Calculated properties

- IrAs$_3$ in Im$\bar{3}$, No. 204: DFT-r2SCAN shear modulus 97.3 GPa, modulus of elasticity 238 GPa
- KHg$_2$F$_5$ in P2$_1$/c, No. 14: DFT-r2SCAN net magnetization 0.0 μB per atom